{"formula": "Sc6Te3Se2S", "sg": "C2/m", "xc": "DFT (r2SCAN)", "elastic modulus c46 [GPa]": 13.1}
{"formula": "SnTiPt2", "sg": "Cmcm, no. 63", "xc": "DFT (r2SCAN)", "average Bader charge of Pt [e]": -1.18, "average Bader charge of Ti [e]": 1.64, "average Bader charge of Sn [e]": 0.72}
{"formula": "ZnRhBa2", "sg": "R3m, no. 160", "xc": "r2SCAN+rVV10", "net magnetic moment μ [μB/atom]": 0.15}
{"formula": "BaCs2P4O12", "sg": "I-4, no. 82", "xc": "DFT (r2SCAN)", "number of electrons in occupied 2p states per O atom": 5.1, "centre of gravity of the occupied O 2p states with respect to the top of the valence band [eV]": -2.19}